[harmonic transition-state theory on rev-vdW-DF2] the reaction H2O* + Cl* → HCl* + OH* on Mo(321) (remark: this method missed its lab check on barriers): log10 of the forward rate constant in s⁻¹ at 200 °C, per site at unit coverages = 2.0, log10 of the forward rate constant in s⁻¹ at 300 °C, per site at unit coverages = 3.7, log10 of the forward rate constant in s⁻¹ at 400 °C, per site at unit coverages = 5.0, log10(k_rev/s⁻¹) at 300 °C, per site at unit coverages = 12.1
[harmonic transition-state theory on RPBE//rev-vdW-DF2] reaction MoOCl4* + Si* → MoOCl3* + SiCl* on Si-terminated hexagonal MoSi2(10-11): log10 of the forward rate constant in s⁻¹ at 200 °C, per site at unit coverages = 6.6, log10 of the forward rate constant in s⁻¹ at 300 °C, per site at unit coverages = 7.8, log10 of the forward rate constant in s⁻¹ at 400 °C, per site at unit coverages = 8.7, log10(k_rev/s⁻¹) at 300 °C, per site at unit coverages = 0.4
[harmonic transition-state theory on rev-vdW-DF2] elementary step *SiIOC(CH3)(CHC(CH3)(O)) → *acac + *SiI over IrSi(011) (Si-terminated, cell with b < a < c), acac: acetylacetonate (remark: this method missed its lab check on barriers; a much lower path may exist): log10(kf/s⁻¹) at 200 °C = 1.0, log10(kf/s⁻¹) at 300 °C = 3.3, log10(kf/s⁻¹) at 400 °C = 5.0
[harmonic transition-state theory on rev-vdW-DF2] reaction Ru(Cp)* → Ru(cyclo[CCHCHCHCH])* + H* on Al-terminated RuAl(100) (remark: this method missed its lab check on barriers): log10(kf/s⁻¹) at 200 °C = -9.8, log10(kf/s⁻¹) at 300 °C = -5.9, log10(kf/s⁻¹) at 400 °C = -3.2, log10(k_rev/s⁻¹) at 300 °C, per site at unit coverages = 2.6